| crystal | symmetry | case | functional | remark | result |
|---|---|---|---|---|---|
| GaN(0001), with three Cl for every four top Ga atoms | - | top Ga atom (originally bonded to 3 N and 2 Cl) carrying 1 OiPr (the surface has 1 Cl fewer), 1.05 nm² cell | r2SCAN+rVV10 | the polar slab has an unscreened field | atomic charge of Ga from Bader analysis 1.73 e; Σq_Bader over the ligands -0.62 e; outward relaxation of the Ga atom 0.03 angstrom; shortest Ga–surface bond length 1.94 angstrom; number of remaining Ga–surface bonds 4 |
| Mg$_{3}$CdTe$_{4}$ | No. 215 | Ga$_{Cd}$ defect, ordered alloy | r2SCAN+rVV10 | this charge state isn't settled | Q$_{Bader}$(Ga), q = +1 0.77 e; Q$_{Bader}$(Ga), q = -1 0.24 e |
| fivefold site on the (01$\bar{1}$2) surface of GaF$_{3}$ | - | top Ga atom (originally bonded to 5 F) carrying 3 C2H5 (the surface has 3 F fewer), lateral cell area of 2.01 nm² | r2SCAN+rVV10 | a state may be metastable | atomic charge of Ga from Bader analysis 1.41 e; Σq_Bader over the ligands -0.93 e; outward relaxation of the Ga atom 3.78 angstrom; shortest Ga–surface bond length 1.94 angstrom; number of remaining Ga–surface bonds 1 |